When Zr3N2 [R-3c] (-1% biaxial strain in the (10-10) plane) is calculated with r2SCAN meta-GGA, the lattice parameter c is 15.55 Å, the calculated density is 7.016 g/cm³, the avg. NN distance r_NN is 2.245 Å, the shortest bond length from Zr to its first coordination sphere is 2.241 Å and the d_max from Zr to its first coordination shell is 2.306 Å.
When Se1 Te1 W1 [Pm] is calculated with DFT (PBEsol), the DOS near E_F (about ±0.4 eV) is 0.287 states/eV per atom.
When corundum-type indium oxide [R-3c] (+2% biaxial strain in the (11-20) plane, other dimensions held) is calculated with DFT (PBEsol), the computed smallest valence-to-conduction band gap at the same k-point is 0.889 eV. Experiment gives In2O3 (Ia-3) an optical gap of 3.75 eV (direct, undoped).
When Sr2HfTiO6 [Amm2] (-1.6% biaxial strain in the (001) plane) is calculated with DFT (PBE) (remark: doubtful), the electron effective mass m* is 2.29 mₑ.
We ran DFT (PBEsol) on Zr3HfO8 [P-4m2] and found that its computed bandgap is 4.07 eV.
When Nb1 O4 Ru1 [Cmmm] (+2.4% biaxial strain in the (100) plane) is calculated with LAK, the computed bandgap is 0.00 eV.
When ordered Sc0.5In0.5N [P4/mmm] (+2.4% uniaxial strain along [110]) is calculated with DFT (PBE) (remark: doubtful), the frequency of the lowest Γ-point optical mode (negative values denote imaginary frequencies) is 87.52 cm^-1.
When PdCo5 [P-6m2] (+2.4% biaxial strain in the (11-20) plane, other dimensions held) is calculated with MEAM (force field), the strain energy is 19.61 meV/atom and the mean in-plane normal stress in the tension-positive convention is 10.43 GPa.